KRbSrZn2Se4 (Cm) | r2SCAN | static permittivity 9.8
ordered Al0.5Ga0.5O (Cc) | r²SCAN+D3(BJ)-ATM | static permittivity 6.9